| Compound | Space group | Functional | Nb 4d orbital occupancy per atom | Occupied Nb 4d band center relative to the Fermi level [eV] | In 5s orbital occupancy per atom | Occupied In 5s band center relative to the Fermi level [eV] | In 5p orbital occupancy per atom | Occupied In 5p band center relative to the Fermi level [eV] |
|---|---|---|---|---|---|---|---|---|
| In3 Nb12 Si1 | Pmmm | r2SCAN | 4.3 | -1.81 | 1.0 | -6.52 | 2.3 | -2.57 |